First-principles data

## Mo solute at the Σ7(321)[$\bar{1}$11] STGB of fcc Ir, area per solute atom of 0.83 nm²
RPBE results
remark: the same calculation in r2SCAN missed its lab check
segregation energy from a substitutional site in bulk Ir (negative if bound) (most stable site): -0.01 eV